rhombohedral HISeZr [R3m]; r2SCAN+rVV10; average Bader volume of Zr 12.8 Å³; average Bader volume of H 6.1 Å³; average Bader volume of Se 30.2 Å³; average Bader volume of I 34.2 Å³
monoclinic FePa2S6 [P21/c]; r²SCAN; average Bader volume of Fe 9.9 Å³; average Bader volume of Pa 18.1 Å³; average Bader volume of S 22.8 Å³
rhombohedral Ag2Ca2Ge2Sr [R-3m]; r²SCAN; average Bader volume of Sr 21.0 Å³; average Bader volume of Ca 15.5 Å³; average Bader volume of Ag 28.5 Å³; average Bader volume of Ge 34.4 Å³
tetragonal AlCa2Ni7P3 [I-4m2]; r²SCAN; average Bader volume of Ca 11.9 Å³; average Bader volume of Ni 13.6 Å³; average Bader volume of Al 6.0 Å³; average Bader volume of P 17.6 Å³
orthorhombic AlSr3Zn [Cmcm]; r2SCAN+rVV10; average Bader volume of Sr 26.6 Å³; average Bader volume of Zn 43.4 Å³; average Bader volume of Al 49.8 Å³
EuNi4B [P6/mmm]; r²SCAN; average Bader volume of Eu 16.6 Å³; average Bader volume of Ni 12.7 Å³; average Bader volume of B 7.7 Å³
La2Pd9Ga [Cmmm]; r²SCAN; average Bader volume of La 21.0 Å³; average Bader volume of Pd 18.2 Å³; average Bader volume of Ga 14.4 Å³
monoclinic BrCsF2Tl2 [P21/m]; r2SCAN+rVV10; average Bader volume of Cs 36.6 Å³; average Bader volume of Tl 31.0 Å³; average Bader volume of Br 42.5 Å³; average Bader volume of F 16.2 Å³
monoclinic Cl3HPu2 [C2/m]; r2SCAN+U; average Bader volume of Pu 23.9 Å³; average Bader volume of H 9.6 Å³; average Bader volume of Cl 30.1 Å³
monoclinic BiGaIn [P21/m]; r2SCAN+rVV10; average Bader volume of In 25.5 Å³; average Bader volume of Ga 20.7 Å³; average Bader volume of Bi 31.5 Å³
LiAc2SbO6 [C2/m]; r²SCAN; average Bader volume of Li 3.0 Å³; average Bader volume of Ac 20.6 Å³; average Bader volume of Sb 8.5 Å³; average Bader volume of O 13.3 Å³
monoclinic La3Te6Y [P21/c]; r2SCAN+rVV10; average Bader volume of La 23.9 Å³; average Bader volume of Y 16.0 Å³; average Bader volume of Te 45.0 Å³
K3Mg2CdH9 [P-3m1]; r²SCAN; average Bader volume of K 19.0 Å³; average Bader volume of Mg 6.1 Å³; average Bader volume of Cd 18.4 Å³; average Bader volume of H 12.1 Å³
NiRh2Te4 [C2/m]; r²SCAN; average Bader volume of Ni 12.3 Å³; average Bader volume of Rh 17.5 Å³; average Bader volume of Te 26.1 Å³
monoclinic Au2BaO16S4 [C2/m]; r²SCAN; average Bader volume of Ba 24.9 Å³; average Bader volume of Au 20.4 Å³; average Bader volume of S 3.6 Å³; average Bader volume of O 16.1 Å³
cubic PdSb3 [Im-3]; r2SCAN+rVV10; average Bader volume of Pd 20.3 Å³; average Bader volume of Sb 28.1 Å³
monoclinic AsSbSn4Te2 [P2/m]; r2SCAN+rVV10; average Bader volume of Sn 24.5 Å³; average Bader volume of Sb 31.4 Å³; average Bader volume of As 27.6 Å³; average Bader volume of Te 35.2 Å³
monoclinic Fe3MnP4 [Pm]; r²SCAN; average Bader volume of Mn 9.1 Å³; average Bader volume of Fe 9.4 Å³; average Bader volume of P 13.7 Å³
La6Ni2Cu [Immm]; r²SCAN; average Bader volume of La 29.1 Å³; average Bader volume of Ni 22.6 Å³; average Bader volume of Cu 32.0 Å³
RbFe(SeO3)(SeO4) [R-3m]; r2SCAN+U; average Bader volume of Rb 26.9 Å³; average Bader volume of Fe 7.6 Å³; average Bader volume of Se 11.6 Å³; average Bader volume of O 16.3 Å³
triclinic CeInS4Si [P-1]; r2SCAN+rVV10; average Bader volume of Ce 20.1 Å³; average Bader volume of In 28.7 Å³; average Bader volume of Si 5.4 Å³; average Bader volume of S 29.8 Å³
orthorhombic AlRhY [Pnma]; r²SCAN; average Bader volume of Y 15.3 Å³; average Bader volume of Rh 30.9 Å³; average Bader volume of Al 11.0 Å³
rhombohedral Co5U [R-3m]; r²SCAN; average Bader volume of U 18.5 Å³; average Bader volume of Co 12.1 Å³
tetragonal AgPd2Ta [P4/mmm]; r²SCAN; average Bader volume of Ta 13.9 Å³; average Bader volume of Pd 17.1 Å³; average Bader volume of Ag 16.4 Å³